First-principles data

| formula | space group | system | theory | remark | result |
|---|---|---|---|---|---|
| In3Al2P5 | C2/m, no. 12 | - | r2SCAN meta-GGA | - | density of states within about 0.2 eV of the Fermi level 0.415 states/eV per atom |
| Ir8In(110) surface | I4/mmm, no. 139 | 11.6 Å film | r2SCAN+SOC | - | density of states within about 0.2 eV of the Fermi level 1.129 states/eV per atom |
| AgCu2(11-20) surface | P-3m1, no. 164 | 5.4 Å film | r2SCAN meta-GGA | doubtful: the k-mesh, or the interpolation on it, may be too coarse | density of states within about 0.2 eV of the Fermi level 0.333 states/eV per atom |
| RuCuZn2(110) surface | Fm-3m, no. 225 | 8.3 Å film | rVV10 | doubtful: the average over energy may be far from the value at the Fermi level itself, and can even change the other way | density of states within about 0.2 eV of the Fermi level 0.529 states/eV per atom |
| HfZrCu6 | R-3 | (11-20) surface, 7.4 Å film | HSE06 hybrid DFT | - | density of states within about 0.2 eV of the Fermi level 0.338 states/eV per atom |
| V5Al2 | C2/m, no. 12 | - | DFT (PBEsol) | - | density of states within about 0.2 eV of the Fermi level 1.191 states/eV per atom; shear modulus (Hill average) 65.20 GPa; Young's modulus (Hill average) 173.0 GPa; Poisson's ratio (Hill average) 0.327; longitudinal speed of sound in a polycrystal 6.868 km/s; transverse speed of sound in a polycrystal 3.482 km/s |
| FeN2(010) surface | Pnnm, no. 58 | 11.4 Å film | TM | - | density of states within about 0.2 eV of the Fermi level 0.502 states/eV per atom |
| Ti | P6/mmm | - | HSE06 hybrid DFT | - | density of states within about 0.2 eV of the Fermi level 0.476 states/eV per atom; mean Fermi velocity 2.442 10⁵ m/s |